DFT results

PET-MAD-S 1.6 (machine-learned potential) predicts that a neutral yttrium monovacancy (VY) (next to 3 Ge and 3 Se) in ordered Y3GeSe1.5S0.5 (P-1, No. 2) (36-site supercell, all Δμ = 0 relative to the elemental phases) has a formation enthalpy of 3.83 eV.
r2SCAN+D3(BJ) gives a neutral Mg-on-Ge antisite (4-fold site) in Sr2Mg4InGe3 (P-4m2) (30-atom cell, from the pure elements) a formation enthalpy of 0.63 eV.